DFT results

We ran r²SCAN+rVV10 on a film of cubic GaP(110) on triclinic HfZrO$_4$(001) [baddeleyite (001)] and found that its work of separation is 0.888 J/m², its shortest distance across is 1.89 Å and its interface dipole is -0.209 eV.

When a film of cubic PbSe(111) on rhombohedral Bi$_2$GeTe$_4$(0001) is calculated with r²SCAN+rVV10, the work of separation is 0.346 J/m², the shortest distance across is 3.46 Å and the interface dipole is -0.177 eV.